First-principles data

tetragonal CoCu5 (space group P4/mmm, #123), +0.75% uniaxial strain parallel to [001] by DFT (r2SCAN) (remark: without LO-TO splitting) → highest Γ-point phonon frequency 259 cm^-1
tetragonal Sc3SiN (space group P4/mbm, #127) by DFT (r2SCAN) → atomic volume 16 Å³ per atom
CaZnSbH (space group R-3m) by DFT-LDA → direction-averaged hole mass mh (harmonic mean) 0.152 mₑ
Ba2ScAlO5 (space group Imma) by LAK → theoretical E_gap 3.7 eV
tetragonal Ag2CdSnSe4 (space group I-42m, #121), under biaxial strain of +4.5% in the (110) plane by DFT (PBEsol) (remark: without LO-TO splitting) → highest Γ-point phonon frequency 212 cm^-1
rhombohedral Cs2H6GeO6 (space group R-3, #148) by optPBE-vdW → formation enthalpy -1.4 eV per atom
Cs2PdF6 (space group P-3m1) by DFT (r2SCAN) → formation enthalpy -2.4 eV per atom
Gd3AlC (space group Pm-3m), -2.4% biaxial strain in the (001) plane by HSEsol (remark: without LO-TO splitting) → highest Γ-point phonon frequency 295 cm^-1
tetragonal AuCd2GaTe4 (space group I-42m, #121) by SCAN+rVV10 → atomic volume 32 Å³ per atom
orthorhombic MgZn4S3Te2 (space group Imm2, #44), +2% axial strain along [100] at fixed cross-section by RS-DDH → theoretical direct gap Eg,dir 2.256 eV
orthorhombic Ti2Ir2RhPt3 (space group Fmmm, #69) by WC → D(E) averaged from about 0.4 eV below to about 0.4 eV above EF 0.526 states/eV per atom
tetragonal MgB2GeN4 (space group I-42m, #121), at 8 GPa by DFT (r2SCAN) → a 3.969 Å, c 8.342 Å, D_calc 4.413 g/cm3, mean NN distance 1.695 Å, smallest first-neighbour distance of boron 1.633 Å, longest center-to-vertex distance in the B coordination polyhedron 1.633 Å
monoclinic Pb2SnCdSe4 (space group Pm, #6), with the lattice vectors of Pb2SnZnSe4 by hybrid DFT (HSE06) → theoretical direct gap Eg,dir 2.010 eV
cubic TaFe2In (space group Fm-3m, #225) by r2SCAN+rVV10 → formation enthalpy 0.1 eV per atom
trigonal Pb2CdS3 (space group P-3m1, #164) by DFT (r2SCAN) → lowest zone-center optical phonon frequency (negative if imaginary) 45.61 cm^-1
orthorhombic Ca2CuO3 (dicalcium cuprate) (space group Immm, #71), +1.5% uniaxial strain parallel to [001] by DFT (r2SCAN) → lowest zone-center optical phonon frequency (negative if imaginary) 162.6 cm^-1